DFT results

hybrid DFT (HSE06) predicts that Va_Al–Ge_Al in wurtzite AlN in P6_3mc, No. 186 (charge +1, spin 3/2, about Cs symmetry, nucleus: N with 3 Al at 1.88 to 1.89 Å, with the most spin, mean of 2 alike) has an isotropic part of the nitrogen-14 hyperfine tensor of 9.53 MHz, a ¹⁴N anisotropic hyperfine constant b (A∥ = a + 2b) of 12.4 MHz, a quadrupolar coupling constant CQ for nitrogen-14 of 5.53 MHz, a quadrupole asymmetry parameter of 0.04, a spin-up minus spin-down electron count in the atom's Voronoi cell of 0.829 electrons and a s-orbital spin population in the atom's PAW sphere of 0.020 electrons.
LAK with a full core hole on r²SCAN geometries gives an O atom (neighbours Ga at 1.83 Å (which has 4 O), Ga at 1.95 Å (5 O), In at 2.07 Å (4 O); 2.74 Å from the defect) at an O vacancy (charge +2; the missing O was bonded to 1 In and 2 Ga; nearest metals Ga at 2.2 Å, Ga at 2.4 Å, Ga at 2.8 Å, Ga at 2.8 Å and In at 2.9 Å) in amorphous In-Ga-O with In:Ga = 1:5 (spectrum broadened by 1 eV, photon energies calibrated using the experimental ZnO peak) (remark: such values missed their lab check; a learned potential made the glass) an O K-edge absorption onset at a cross section of 0.25 Mb of 532.46 eV, an absorption-weighted mean photon energy ⟨E⟩ at the O K edge from 528 to 548 eV of 538.67 eV, an O K-edge XANES peak energy (peak 1 of 5) of 533.8 eV, an absorption peak position E_peak at the O K edge (peak 2 of 5) of 535.8 eV, an O K-edge XAS peak energy E_peak (3rd of 5) of 538.8 eV and a position of the 4th of 5 absorption peaks at the O K edge of 543.5 eV.
r²SCAN+rVV10 predicts that a surface O atom (bonded to H and Si, and to Ga of the adsorbate; donating an H bond to O; 0.1 Å below the adsorbate-free surface's top heavy atom) beside the adsorbed product of the step O-GaMe2* + O3 → O-GaMe(OOOMe)* (earlier: GaMe3 binds at O-H and loses Me as CH4) on low-cristobalite SiO2 (101) facet terminated by single silanols at 4.9/nm² (surface concentration Γ = 0.61 nm⁻²) (remark: the product may have lower forms) has an interatomic distance between bonded O and H atoms of 0.97 Å, an interatomic distance between bonded O and Si atoms of 1.67 Å, a substrate–adsorbate bond distance d(O–Ga) of 2.12 Å and a H···A contact length of the donated hydrogen bond (A = O) of 2.25 Å.
r²SCAN+rVV10 gives a free-standing (001)-cut membrane of rutile-structured SnO2 (P42/mnm) comprising 10 cationic layers (HF uptake: 1 per 23 Å² per face) (remark: not checked against measurements; sensitive to the arrangement of H) an average bond length in cation layer 7 from the surface with the higher vacuum level of 2.061 Å, an average bond length in cation layer 8 from the surface with the higher vacuum level of 2.060 Å, an average bond length in cation layer 9 from the surface with the higher vacuum level of 2.057 Å and an average bond length in cation layer 10 from the surface with the higher vacuum level of 1.992 Å.
r²SCAN+rVV10 predicts that a neutral S atom on Si's site in H-terminated Si(001)-(2×1) slab with both in-plane lattice constants changed by −3.0% (slab area 2.22 nm² per cell) (remark: a carrier lies partly on the slab's underside; includes a rearrangement of the surface; its k-points omit Γ, so the gap may be too wide; the dopant has lost some of that site's bonds) has a calculated gap of the thin slab with its surface states (with S in the third atomic layer (between the dimer rows)) of 1.10 eV and a calculated gap of the thin slab with its surface states (with S in the fourth atomic layer (between the dimer rows)) of 1.07 eV.
DFT (r2SCAN) predicts that Cl substituting for Si at the coincidence interface of B20 CoSi(001) with TiN(001) (most favorable segregation site, 1 solute per 0.77 nm², supercell with 4:9 surface cells, rotation angle 0°, in-plane strains in TiN of -2.4% and -2.4%) (remark: an idealized interface, with no sites tried inside the TiN; r2SCAN probably overstates its magnetism; the host has moments that may be an artifact; the interface was relaxed in a higher electronic state) has a shortest Cl-Co distance from the solute of 2.12 Å, a shortest Cl-Ti distance from the solute of 2.31 Å, a shortest Cl-N distance from the solute of 2.73 Å, a Bader charge of solute Cl of -0.65 e and a V_Vor(Cl solute) of 13.9 Å^3.
r²SCAN+rVV10 predicts that the reaction Ge-O + CH3OH → Ge-OCH3 + H-O of one molecule with one Ge-O bond in vitreous GeO2 (at the saddle point for breaking a typical 1.74 Å bond between the Ge under attack (4 O neighbors) and the leaving O (2 Ge neighbors, bond angle 126°)) (remark: a learned potential made the glass; the highest of 2 saddles) has an imaginary frequency (rest of the glass fixed) of 841 1/cm, a separation between the Ge under attack and the departing O of 1.96 Å, a Ge(attacked)–O(molecule) distance of 1.89 Å, a r(O_mol···H_transferred) of 1.25 Å and a distance between the leaving O and the transferred H of 1.19 Å.
r²SCAN-D4/SMD//B3LYP-D4 predicts that the H3PO4-promoted aqueous-phase hydrolysis of the Ge-Si linkage in the GeH(OH)2-SiH3 cluster representing SiGe (extra explicit H2O: 3, etchant: 1 mol/L, pathway: direct, no adduct) (remark: this method missed its lab check; ωB97M-V's barriers for Ge and SiGe are far above those from measured etch rates) has a Gibbs free energy barrier at 25 °C (largest rise from the reactants or any preceding minimum) of 151.4 kJ/mol and a base-10 logarithm of the per-bond Eyring rate in s⁻¹ at 25 °C and an etchant concentration of 1 mol L⁻¹ of -13.7.